DFT results

formula  symmetry  functional  remark  formation energy [eV per atom]  measured
AlFe6Ge  P4/mmm  MACE-MPA-0 (machine-learned potential)  -  -0.13  -
SnPtRhSc  I-4m2  HSE06 hybrid DFT  -  -1.10  -
ZnRhTi  P4mm  DFT (PBEsol)  -  -0.53  -
NbAu  Cmme  RPA@r²SCAN  -  -0.12  -
WVZr2  R-3m  DFT (PBEsol)  -  0.19  -
Ba3Sr  P4/mmm  r²SCAN-L  doubtful: it includes the strain energy of another functional's geometry  0.00  -
PdAgTi4Zr6  I4/mmm  PET-MAD-S 1.6 (machine-learned potential)  -  -0.08  -
MgTi2O4  Cmcm  TPSS  doubtful: it includes the strain energy of another functional's geometry  -2.90  -
Zn2Ba3Sb4  C2/m  DFT (PBEsol)  -  -0.77  -
GaZn2Sc3  P4/mmm  HSE06 hybrid DFT  doubtful: it includes the strain energy of another functional's geometry  -0.49  -
Ni2Pt3Ru  P3m1  PET-OMat-S (machine-learned potential)  -  0.07  -
Ag4IClBr2  I-4  r2SCAN meta-GGA  -  -0.51  -
Ga2MgS2Te2  C2  DFT (PBEsol)  -  -0.66  -
Al3Nb2  P4/m  PET-MAD-S 1.6 (machine-learned potential)  -  -0.39  -
Cs5H3F2  C2/m  rev-vdW-DF2  -  -1.10  -
Al5CoTa  P4/mmm  optB86b-vdW  -  -0.31  -
Sn4Au3CuSb4  P-43m  HSE06 hybrid DFT  -  0.02  -
GaInMg3O6  R3m  MACE-MPA-0 (machine-learned potential)  -  -2.38  -
Li2NbPO6  R-3  r2SCAN meta-GGA  -  -2.43  -
V6N  P-31m  RPA@r²SCAN  -  -0.28  -
InCoSb  F-43m  HSE06 hybrid DFT  -  0.11  -
Ti2HfSe6  R-3  DFT-LDA  doubtful: it includes the strain energy of another functional's geometry  -1.18  -
Cd7S2Se2Te3  C2/m  HSE06 hybrid DFT  -  -0.50  -
Rb2PbCl6  P-3m1  HSE06 hybrid DFT  -  -1.38  Rb2PbCl6 (Fm-3m): formation enthalpy = -1293 kJ/mol (single crystal, 298 K)